Simulation summary

- diamond cubic Si (No. 227), interstitial Cr (Cr_{i}), charge +1, spin 5/2, about Td symmetry, nucleus: Si with 4 Si at 2.35 to 2.36 Å, 4.53 Å from the atom with the most spin, mean of 12 alike: PBEsol on HSE06 geometries net unpaired spin inside the atomic Voronoi polyhedron 0.011 electrons